Calculated properties

compound & symmetry & functional & DOS at the Fermi level [per eV per atom] \\
\hline
Dy₂Cu₂In intermetallic & P4/mbm, No. 127 & r²SCAN & 0.74 \\
Sc₅Pd₄Pt intermetallic & P4/mmm, No. 123 & r²SCAN & 0.58 \\